Calculated properties

HSE06 ΔSCF on r2SCAN+rVV10 geometries predicts that a surface Al atom (bonded to 3 O, and to Cl of the adsorbate; 0.4 Å above the adsorbate-free surface's top heavy atom; Al-O 1.72 to 1.75 Å, Al-adsorbate Cl 2.28 Å; one of 3 alike) beside the adsorbed product of the step SiCl3* → SiCl2* + Cl* (earlier: Si2Cl6 dissociates at its bond to SiCl3; SiCl3 = trichlorosilyl) on clean (0001) face of Al2O3 in the alpha phase (0.73 nm⁻² coverage) (remark: its lab check passed, but had no case like this; the product may have lower forms) has an Al 2p3/2 CLS relative to the substrate component of -0.20 eV.